Calculated properties

We ran r²SCAN+rVV10 with HSE06 band edges on 1L germanium monosulfide/cadmium(0001) (remark: this method failed a lab check: a barrier's change between two contacts, against spectra) and found that its n-type SBH is 0.741 eV and its p-type SBH is 1.659 eV. When Immm Nb3B4(001) on I41/amd Sn(110) is calculated with r²SCAN+rVV10, the ideal work of separation (W_sep) is 3.15 J/m^2, the shortest nearest-neighbour distance across the interface is 2.76 Å and the V_CPD is -0.50 eV. When largely disordered HfPt on amorphous HfO2 with 7 O/nm² between them is calculated with r²SCAN with HSE06 band edges (remark: a learned potential made the glass; doubtful), the p-type SBH is 4.132 eV. We ran r²SCAN+rVV10 with HSE06 band edges on a rutile ruthenium dioxide (101) contact to trigonal praseodymium oxyselenide (0001) (remark: this method failed a lab check: a barrier's change between two metals on one substrate; 4f levels left out) and found that its n-type SBH is 2.25 eV and its p-type SBH is 0.75 eV. When substitutional S on Ge or Si sites at the Ge/Si(110) interface (areal density 1.59 × 10¹⁴ cm⁻²) is calculated with DFT-HSE06, the ΔE vs. main interface site (Si site, Si interior) is 0.39 eV, the ΔE vs. main interface site (Ge site, atomic layer 1 of Ge) is 0.00 eV, the relative energy (Ge site in the 2nd Ge atomic layer vs. main interface site) is 0.12 eV and the ΔE vs. main interface site (Ge site, Ge interior) is -0.01 eV. We ran DFT-r2SCAN on the interface between largely disordered Pb3Pt and a-ZrO2, interfacial oxygen 7 nm⁻² (remark: a learned potential made the glass; this method failed its lab check) and found that its effective work function is 4.892 eV. When a bilayer with ZrSSe on top of zirconium diselenide is calculated with r²SCAN+rVV10 with HSE06 band edges, the conduction band discontinuity ΔE_c (positive if higher in ZrSSe) is -0.033 eV. When a rhombohedral lithium cobalt oxide (10-14)/trigonal CuScS2(11-20) junction is calculated with r²SCAN+rVV10 with HSE06 band edges, the valence band discontinuity ΔE_v (positive if higher in LiCoO2) is -1.77 eV and the conduction band discontinuity ΔE_c (positive if higher in LiCoO2) is 0.64 eV.